Simulation summary

At the HSE06@PBE level, a 2D slab of As2 Se3 (+1.6% uniaxial strain along the shortest lattice vector, other dimensions fixed) shows a CBM depth below vacuum of 3.43 eV.